When tetragonal Na2HgTe2 (space group I4/mmm, #139) is calculated with evGW0@r²SCAN, the calculated minimum direct band gap is 3.018 eV and the 50th-percentile optical transition energy is 6.175 eV.
We ran HSE06 hybrid DFT on tetragonal MgZn4Se2Te3 (space group I-4m2, #119) and found that its calculated minimum direct band gap is 2.085 eV and its reciprocal of the direction-averaged inverse hole effective mass is 0.316 m_0.
When orthorhombic BaSc2S2Se2 (space group Cccm, #66) is calculated with WC, the calculated minimum direct band gap is 2.348 eV.
When tetragonal SrAg2Te2 (space group I4/mmm, #139) is calculated with HSE06 hybrid DFT, the calculated minimum direct band gap is 1.280 eV.
When Cd3ZnS3Te (space group R3m) is calculated with r2SCAN meta-GGA, the calculated minimum direct band gap is 1.221 eV.
When orthorhombic Ga3AlAsP3 (space group Pmm2, #25) is calculated with rev-vdW-DF2, the calculated minimum direct band gap is 1.486 eV.
We ran DFT-LDA on cubic LiYAuIn (space group F-43m, #216) (on the lattice of LiYAuAl) and found that its calculated minimum direct band gap is 1.243 eV.
We ran DD-r²SCANH on rutile-type CaBr2 and found that its calculated minimum direct band gap is 7.206 eV.
When tetragonal TlGaF4 (space group P4/mmm, #123) is calculated with HSE06 hybrid DFT (remark: doubtful: two programs disagree under PBEsol), the calculated minimum direct band gap is 5.775 eV.
When NaLiTa2S4 (space group P-3m1) (-1% biaxial strain in the (0001) plane) is calculated with DD-PBE0, the calculated minimum direct band gap is 1.982 eV.
When orthorhombic MgCdZn4Se2Te4 (space group C222, #21) (+1.2% shear strain between [100] and [010]) is calculated with DFT-LDA, the calculated minimum direct band gap is 1.043 eV.
When trigonal Al2BP2As (space group P3m1, #156) (+0.5% biaxial strain in the (0001) plane) is calculated with HSE06 hybrid DFT, the calculated minimum direct band gap is 2.016 eV.